formula  space group  case  method  lowest zone-center optical phonon frequency (negative if imaginary) [cm⁻¹]
AlB2-type HfB2  P6/mmm  +2.4% biaxial strain in the (0001) plane  r2SCAN meta-GGA  434.4
InAlAsSb  P-4m2  -  r2SCAN meta-GGA  46.76